First-principles data

Task: estimate the r²SCAN result for ordered SrMo0.5W1.5S6 (C2, #5).
Answer: mean bond length at the W site for 7-fold coordination 2.466 Å and mean bond length at the Mo site for 7-fold coordination 2.473 Å

Task: estimate the GGA-PBEsol result for the (10-11) surface plane of Mg-Rh-Bi compound MgRh2Bi4 (R-3m, #166) (film thickness 7.7 Å).
Answer: average DOS within approximately ±0.2 eV of the Fermi level 0.713 states/eV per atom